First-principles data

Compound	Space group	Functional	Energy relative to competing phases [meV per atom]	N(E_F) [per eV per atom]
cubic Mn12RuSn3	#229	DFT (r2SCAN)	15	0.50